* HfO$_{2}$ (amorphous, bare surface), MoF6 adsorbed, surface cell area 1.19 nm²: transition-state theory on rev-vdW-DF2//r²SCAN+rVV10 (remark: this method missed its lab check on desorption; a lower, reacted state exists; includes a rearrangement of the surface; one patch of a glass that a learned potential made) Arrhenius activation energy of molecular desorption (250 °C) 2.32 eV, log10 of the rate constant of molecular desorption in s⁻¹ (150 °C) -10.0, log10 of the rate constant of molecular desorption in s⁻¹ (250 °C) -4.7, log10 of the rate constant of molecular desorption in s⁻¹ (350 °C) -1.1, log10 of the rate constant of molecular desorption in s⁻¹ (450 °C) 1.4
* methylated a-SiO$_{2}$ (SiOCH model) with 2.8 Si-CH$_{3}$ and 1.4 OH per nm², dicarbonyl(cyclopentadienyl)cobalt adsorbed on a full inhibitor layer of acetic acid (bound by AcOH + OH* → C2H3O2* + H2O; 0.7 per nm²), surface cell area 1.45 nm²: transition-state theory on r²SCAN+rVV10 (remark: not checked against measurements; one patch of a glass that a learned potential made; the slab may have a lower form; with estimated vibrations) Arrhenius activation energy of molecular desorption (250 °C) 0.61 eV, log10 of the prefactor of molecular desorption in s⁻¹ (250 °C) 17.2, log10 of the rate constant of molecular desorption in s⁻¹ (150 °C) 9.8, log10 of the rate constant of molecular desorption in s⁻¹ (250 °C) 11.3, log10 of the rate constant of molecular desorption in s⁻¹ (350 °C) 12.2
* bare (110) face of tungsten, bis(acetylacetonato)dioxomolybdenum adsorbed on a full inhibitor layer of (dimethylamino)trimethylsilane (bound by SiMe3(NMe2) → SiC5H14N* + ½ H2; 2.0 per nm²), less one molecule per cell,, surface cell area 1.48 nm²: transition-state theory on rev-vdW-DF2//r²SCAN+rVV10 (remark: not checked against measurements; with estimated vibrations) Arrhenius activation energy of molecular desorption (250 °C) 4.71 eV, log10 of the rate constant of molecular desorption in s⁻¹ (150 °C) -33.2, log10 of the rate constant of molecular desorption in s⁻¹ (250 °C) -22.5, log10 of the rate constant of molecular desorption in s⁻¹ (350 °C) -15.2
* bare (0001) face of ruthenium, bis(ethylcyclopentadienyl)ruthenium adsorbed on a full inhibitor layer of acetone (bound by acetone → C3H5O* + ½ H2; 4.4 per nm²), surface cell area 1.57 nm²: transition-state theory on rev-vdW-DF2//r²SCAN+rVV10 (remark: not checked against measurements; with estimated vibrations) Arrhenius activation energy of molecular desorption (250 °C) 0.58 eV, log10 of the rate constant of molecular desorption in s⁻¹ (150 °C) 11.3, log10 of the rate constant of molecular desorption in s⁻¹ (250 °C) 12.7